Simulation summary

NiBiO4 (space group I41md), (100) surface, 10.0 Å film by DFT-r2SCAN => largest spin moment on one atom 1.161 μB
La₂SeF₂Cl₂ (space group R-3m), two-dimensional crystal, 1 layer by r2SCAN+D3(BJ) => ionization energy 7.03 eV